Formula	Symmetry	System	Functional	Remark	Equilibrium activation energy of diffusion by Mo vacancies, from its most stable site (Mo-rich) [eV]	Equilibrium activation energy of diffusion by Mo vacancies, from its most stable site (N-rich) [eV]
molybdenum mononitride	#62	Sn solute, element-rich limits at μi = μi(pure element) or where a vacancy formation energy reaches zero, other compounds neglected	RPBE on r2SCAN geometries	the same calculation in r2SCAN missed its lab check; the perfect host can distort, which makes this less sure; this route is in doubt	2.30	1.86